Simulation summary

Calculations on La2AsBi in R-3m with r2SCAN meta-GGA yield a lattice constant a of 4.527 Å, a lattice constant c of 22.40 Å, a density of 7.038 g/cm³ and a mean distance to the nearest neighbour of 3.173 Å.